DFT results

MACE-MPA-0 (machine-learned potential) run on Cu₃Ni₄Co₅ (space group Cm, monoclinic) finished: formation energy = 0.06 eV atom⁻¹
SevenNet-0 (machine-learned potential) run on BiYAl₂O₆ (space group Cm, monoclinic) finished: formation energy = -2.62 eV atom⁻¹
PBEsol+D3 run on Cu₂MgGeSe₄ (space group I4̄2m, tetragonal) (remark: doubtful: it includes the strain energy of another functional's geometry) finished: formation energy = -0.39 eV atom⁻¹
PBEsol run on InScO₃ (space group R3̄, rhombohedral) finished: formation energy = -2.56 eV atom⁻¹